First-principles data

BeZnSe2 in Cm by r²SCAN -> elastic constant (C11) 130 GPa, elastic constant (C12) 37.0 GPa, elastic constant (C13) 48.4 GPa, elastic constant (C22) 124 GPa, elastic constant (C23) 46.2 GPa, elastic constant (C33) 124 GPa
TiAg2BaS4 in I222 by r²SCAN -> elastic constant (C44) 14.0 GPa, elastic constant (C55) 10.1 GPa, elastic constant (C66) 19.3 GPa
monoclinic WCdSr2O6 by r²SCAN -> elastic constant (C44) 67.4 GPa, elastic constant (C55) 59.5 GPa, elastic constant (C66) 52.3 GPa, elastic constant (C15) 1.8 GPa, elastic constant (C25) -7.2 GPa, elastic constant (C35) 9.8 GPa
TaTiSe4 in P2/m by r2SCAN+rVV10 -> elastic constant (C46) 4.9 GPa
Co2Mn3CrP6O24 in P1 by r2SCAN+U -> elastic constant (C11) 235 GPa, elastic constant (C12) 111 GPa, elastic constant (C13) 105 GPa, elastic constant (C22) 235 GPa, elastic constant (C23) 105 GPa, elastic constant (C33) 236 GPa
KSnC2O4F in P2_1/c by r2SCAN+rVV10 -> elastic constant (C11) 28.1 GPa, elastic constant (C12) 6.2 GPa, elastic constant (C13) 12.4 GPa, elastic constant (C22) 58.6 GPa, elastic constant (C23) 15.2 GPa, elastic constant (C33) 45.1 GPa
PtY7S5 in Cmcm by r²SCAN -> elastic constant (C11) 152 GPa, elastic constant (C12) 74.5 GPa, elastic constant (C13) 48.2 GPa, elastic constant (C22) 136 GPa, elastic constant (C23) 58.6 GPa, elastic constant (C33) 155 GPa
Ga3Ag2Ba2 in C2/m by r²SCAN -> elastic constant (C11) 67.0 GPa, elastic constant (C12) 30.8 GPa, elastic constant (C13) 21.3 GPa, elastic constant (C22) 79.2 GPa, elastic constant (C23) 14.8 GPa, elastic constant (C33) 62.0 GPa